Computed values

Compound & Space group & Case & Theory & Computed smallest direct gap [eV] \\
\hline
Ca3SnS4 & Pmmm & on the lattice of Ca3GeS4 & hybrid DFT (HSE06) & 0.545 \\
tetragonal Al$_{2}$CuAuSe$_{4}$ & I-4, #82 & - & PBEsol+D3(BJ) & 0.669 \\
rhombohedral HgNa$_{4}$P$_{2}$ & R-3m, #166 & - & hybrid DFT (HSE06) & 1.766 \\
rhombohedral AgKF$_{6}$ & R-3m, #166 & 3 GPa & DD-RSH-CAM & 6.042 \\
rhombohedral Al$_{2}$InSc$_{2}$N$_{5}$ & R-3m, #166 & (0001)-plane biaxial strain: -2.4% & DFT (r2SCAN) & 1.898 \\
ScInN2 & I41/amd & - & MGGAC & 2.530 \\
rhombohedral Mg$_{5}$SSe$_{3}$Te & R3m, #160 & - & DFT (PBEsol) & 1.381 \\
monoclinic Pb$_{2}$Mg$_{2}$Se$_{3}$Te & Cm, #8 & - & B1WC & 2.104 \\